DFT results

HSEsol gives monoclinic Li4GeSiS6 [Cm] a calculated E_gap of 3.35 eV.